Computed values

r2SCAN+D3(BJ)-ATM gives monoclinic Y5Ta2O12 (C2/m, no. 12) a volume per atom of 13 Å³ per atom.
PBEsol predicts that tetragonal PtCd2In (P4/mmm, no. 123) (remark: without LO-TO splitting) has a highest phonon wavenumber at q = 0 (without LO–TO splitting) of 160 cm^-1.
HSE06 gives trigonal YAl2S3 (P-3m1, no. 164) an elastic tensor component C33 of 144.2 GPa, an elastic tensor component C44 of 64.31 GPa, a Hill-averaged Poisson ratio of 0.223, a longitudinal sound velocity vl (polycrystalline) of 6.618 km s⁻¹, a polycrystalline transverse sound velocity of 3.953 km s⁻¹ and a Debye temperature (elastic) of 500.0 K.
WC gives LaNaO2 (R-3m) a volume per atom of 20 Å³ per atom.